orthorhombic Au3SF2 [Immm, #71], +0.8% uniaxial strain along [100] / r²SCAN+D3(BJ) / lowest optical phonon at the zone centre (negative if imaginary): -74.22 cm⁻¹
cubic NaAg3HfS4 [P-43m, #215] / MACE-MPA-0+D3(BJ) (machine-learned potential) / lowest optical phonon at the zone centre (negative if imaginary): 26.30 cm⁻¹